Compound  Space group  Theory  Result
LaYS2  #123  r2SCAN  main component Vzz of the EFG tensor at La 0.23 ×10²¹ V/m²; La-site field-gradient asymmetry parameter 0.00; magnitude of e²qQ/h at the La site 1.14 MHz; highest nuclear quadrupole resonance frequency of lanthanum 0.244 MHz; main component Vzz of the EFG tensor at Y -0.64 ×10²¹ V/m²; Y-site field-gradient asymmetry parameter 0.00
SrSn(AsO4)2  #12  r2SCAN  main component Vzz of the EFG tensor at Sr -8.90 ×10²¹ V/m²; Sr-site field-gradient asymmetry parameter 0.43; magnitude of e²qQ/h at the Sr site 65.6 MHz; highest nuclear quadrupole resonance frequency of strontium 10.8 MHz; main component Vzz of the EFG tensor at Sn -6.08 ×10²¹ V/m²; Sn-site field-gradient asymmetry parameter 0.19
BaPd12B6  #166  r2SCAN  main component Vzz of the EFG tensor at Ba -1.09 ×10²¹ V/m²; Ba-site field-gradient asymmetry parameter 0.00; magnitude of e²qQ/h at the Ba site 6.19 MHz; highest nuclear quadrupole resonance frequency of barium 3.10 MHz; main component Vzz of the EFG tensor at B 0.84 ×10²¹ V/m²; B-site field-gradient asymmetry parameter 0.20
RbNaMnI4  #11  r2SCAN+U+rVV10  main component Vzz of the EFG tensor at Rb -2.05 ×10²¹ V/m²; Rb-site field-gradient asymmetry parameter 0.01; magnitude of e²qQ/h at the Rb site 6.62 MHz; highest nuclear quadrupole resonance frequency of rubidium 3.31 MHz; main component Vzz of the EFG tensor at Na -0.55 ×10²¹ V/m²; Na-site field-gradient asymmetry parameter 0.14
MgPtSi  Pnma  r2SCAN  main component Vzz of the EFG tensor at Mg 0.96 ×10²¹ V/m²; Mg-site field-gradient asymmetry parameter 0.41; magnitude of e²qQ/h at the Mg site 4.62 MHz; highest nuclear quadrupole resonance frequency of magnesium 1.34 MHz; main component Vzz of the EFG tensor at Si -1.83 ×10²¹ V/m²; Si-site field-gradient asymmetry parameter 0.71
Sr3BCNCl2  #62  r2SCAN  main component Vzz of the EFG tensor at B -3.32 ×10²¹ V/m²; B-site field-gradient asymmetry parameter 0.02; magnitude of e²qQ/h at the B site 3.25 MHz; highest nuclear quadrupole resonance frequency of boron 1.63 MHz; main component Vzz of the EFG tensor at C -1.62 ×10²¹ V/m²; C-site field-gradient asymmetry parameter 0.23
CaLaMnRuO6  #7  r2SCAN+U  main component Vzz of the EFG tensor at Ca -2.18 ×10²¹ V/m²; Ca-site field-gradient asymmetry parameter 0.16; magnitude of e²qQ/h at the Ca site 2.15 MHz; highest nuclear quadrupole resonance frequency of calcium 0.460 MHz; main component Vzz of the EFG tensor at La -11.1 ×10²¹ V/m²; La-site field-gradient asymmetry parameter 0.35
C13H21NO2  #2  r2SCAN+rVV10  main component Vzz of the EFG tensor at N 3.11 ×10²¹ V/m²; N-site field-gradient asymmetry parameter 0.53; magnitude of e²qQ/h at the N site 1.54 MHz; highest nuclear quadrupole resonance frequency of nitrogen 1.36 MHz
LiAcUO5  C2/c  r2SCAN  main component Vzz of the EFG tensor at U 42.5 ×10²¹ V/m²; U-site field-gradient asymmetry parameter 0.77
La2Ce2O7  Fd-3m  r2SCAN  main component Vzz of the EFG tensor at La -12.1 ×10²¹ V/m²; La-site field-gradient asymmetry parameter 0.00; magnitude of e²qQ/h at the La site 60.3 MHz; highest nuclear quadrupole resonance frequency of lanthanum 12.9 MHz; main component Vzz of the EFG tensor at Ce 34.5 ×10²¹ V/m²; Ce-site field-gradient asymmetry parameter 0.00
RbTl2BSe3  #11  r2SCAN+rVV10  main component Vzz of the EFG tensor at Rb -1.78 ×10²¹ V/m²; Rb-site field-gradient asymmetry parameter 0.96; magnitude of e²qQ/h at the Rb site 5.76 MHz; highest nuclear quadrupole resonance frequency of rubidium 3.29 MHz; main component Vzz of the EFG tensor at Tl 10.3 ×10²¹ V/m²; Tl-site field-gradient asymmetry parameter 0.93
NaCu2NbS4  #40  r2SCAN  main component Vzz of the EFG tensor at Na 0.18 ×10²¹ V/m²; Na-site field-gradient asymmetry parameter 0.72; magnitude of e²qQ/h at the Na site 0.452 MHz; highest nuclear quadrupole resonance frequency of sodium 0.245 MHz; main component Vzz of the EFG tensor at Nb -4.03 ×10²¹ V/m²; Nb-site field-gradient asymmetry parameter 0.18